{"compound": "TaCoRh2", "space_group": "P4/mmm", "method": "r2SCAN", "states at the Fermi level [per eV per atom]": 0.51}
{"compound": "Ag4AuSe2", "space_group": "No. 9", "method": "r2SCAN", "states at the Fermi level [per eV per atom]": 0.34}
{"compound": "TiIrZn", "space_group": "Cmcm", "method": "r2SCAN", "states at the Fermi level [per eV per atom]": 0.38}
{"compound": "Sr3Ni2Sb4", "space_group": "No. 12", "method": "r2SCAN+rVV10", "states at the Fermi level [per eV per atom]": 0.28}
{"compound": "BaPd2InGa", "space_group": "No. 129", "method": "r2SCAN", "states at the Fermi level [per eV per atom]": 0.55}
{"compound": "Hf3Ti2Rh3", "space_group": "No. 71", "method": "r2SCAN", "states at the Fermi level [per eV per atom]": 0.54}
{"compound": "Sc5TiAl3", "space_group": "No. 193", "method": "r2SCAN", "states at the Fermi level [per eV per atom]": 0.85}
{"compound": "Ca2RhSn6", "space_group": "No. 38", "method": "r2SCAN", "states at the Fermi level [per eV per atom]": 0.51}